According to vdW-DF2, zirconium niobium telluride (Zr₂NbTe₂) [I4/mmm] has a lowest optical phonon at the zone centre (negative if imaginary) of 43.62 cm⁻¹.